Simulation summary

Crystal; Space group; System; lab value; Method; Result
ordered Al0.5Ga0.5As; Cm; -; -; DFT (PBEsol); "mass density 4.452 g/cm^3; ⟨d_NN⟩ 2.458 Å; a 6.947 Å; unit-cell parameter b 12.03 Å; unit cell dimension c 6.602 Å; β (conventional cell) 90.00 °"
γ-TiCu; -; (100) slab, t_film = 9.4 Å; -; DFT (PBE); E_surf 1.99 J m-2
B2 ScAg; Pm-3m; (110) surface, 9.6 Å film; -; MACE-MPA-0 (machine-learned potential); E_surf 1.05 J m-2
Mn (manganese); Fm-3m; (311) slab, t_film = 13.6 Å; -; MEAM (force field); E_surf 1.53 J m-2
Ga2TeSe; P3m1; -; -; PBE+D3(BJ); "a 3.940 Å; unit cell dimension c 16.16 Å; mass density 5.290 g/cm^3; ⟨d_NN⟩ 2.517 Å; average layer-to-layer distance 8.079 Å"
Cd4SSeTe2; R3m; v(Cd)^{×} (next to 1 S and 3 Se), 32 atoms/cell; -; DFT (PBEsol); "mean radial shift ⟨Δr⟩ of the defect's first neighbours (negative if inward) -0.138 Å; maximum host-atom displacement Δr_max 0.175 Å"
ordered Sn0.5Ge0.5; F-43m; (110) slab, H-passivated thin film, t = 4.4 Å; -; PET-MAD-S 1.6 (machine-learned potential); excess energy per unit surface area vs. the bulk and free H2 molecules 0.506 J m-2
tellurium-I; -; -; a = 4.457, c = 5.929 Å (hexagonal (A8), 293 K); DFT (PBEsol); "a 4.314 Å; unit cell dimension c 5.964 Å"